SnCdAs2 [P3m1] / r²SCAN+rVV10 / density: 5.59 g/cm^3 / ΔE vs. competing phases: 83 meV per atom / cohesive energy Ec: 2.83 eV per atom / total DOS at the Fermi energy: 0.13 per eV per atom; vs experiment: SnCdAs2 (chalcopyrite, I-42d): density 5.716 g/cm³ (298 K, X-ray)
Ta3Zr13N16 [Pm-3m] / DFT (r2SCAN) / density: 8.62 g/cm^3 / ΔE vs. competing phases: 90 meV per atom / cohesive energy Ec: 7.20 eV per atom / total DOS at the Fermi energy: 0.31 per eV per atom
Al2DySmO6 [Pmn21] / DFT (r2SCAN) / density: 7.46 g/cm^3 / ΔE vs. competing phases: 5 meV per atom
HgZn4SeS4 [I-4] / r²SCAN+rVV10 / density: 5.28 g/cm^3 / ΔE vs. competing phases: 43 meV per atom / cohesive energy Ec: 3.03 eV per atom
ordered Ba0.5Sr0.5O [P4/mmm] / DFT (r2SCAN) / density: 5.51 g/cm^3 / ΔE vs. competing phases: 52 meV per atom / cohesive energy Ec: 5.19 eV per atom
AlIr2Mg2 [I4/mmm] / DFT (r2SCAN) / density: 9.93 g/cm^3 / ΔE vs. competing phases: 19 meV per atom / cohesive energy Ec: 4.91 eV per atom / total DOS at the Fermi energy: 0.17 per eV per atom
Mo2ReIr [P21/m], no spin / DFT (r2SCAN) / density: 15.68 g/cm^3 / cohesive energy Ec: 6.47 eV per atom / total DOS at the Fermi energy: 0.636 per eV per atom
LiBO2 [I-42d] / DFT (r2SCAN) / density: 2.90 g/cm^3 / ΔE vs. competing phases: -25 meV per atom / cohesive energy Ec: 5.92 eV per atom; vs experiment: LiBO2 (phase not stated): density 2.18 g/cm³ (298 K, monoclinic)
Zr2As [Pnnm], without spin polarization / r²SCAN+rVV10 / density: 7.01 g/cm^3 / cohesive energy Ec: 6.08 eV per atom / total DOS at the Fermi energy: 0.558 per eV per atom
Zr2Hf2CsN5 [R-3m] / DFT (r2SCAN) / density: 8.82 g/cm^3 / ΔE vs. competing phases: 43 meV per atom / cohesive energy Ec: 6.52 eV per atom / total DOS at the Fermi energy: 0.19 per eV per atom
Al5Cu2Mn9 [R-3m] / DFT (r2SCAN) / density: 5.68 g/cm^3 / ΔE vs. competing phases: 58 meV per atom / cohesive energy Ec: 3.61 eV per atom / total DOS at the Fermi energy: 0.66 per eV per atom
In2Rh2Sb [P21/m] / DFT (r2SCAN) / density: 9.51 g/cm^3 / ΔE vs. competing phases: 46 meV per atom / cohesive energy Ec: 4.10 eV per atom / total DOS at the Fermi energy: 0.25 per eV per atom